Computed values

With r²SCAN, we obtain for palladium iridium telluride (PdIrTe₃) [Cmc2₁, no. 36] a ΔHf of -0.32 eV atom⁻¹. Calculations on CsNaLaCl5 [C2/c] with r²SCAN+rVV10 yield a ΔHf of -2.48 eV atom⁻¹. Calculations on Sr2AcPaSb4 [P2/m] with r²SCAN+rVV10 yield a ΔHf of -1.14 eV atom⁻¹. Calculations on intermetallic Ba₆RhAu₂ [Pnnm, no. 58] with r²SCAN yield a ΔHf of -0.48 eV atom⁻¹.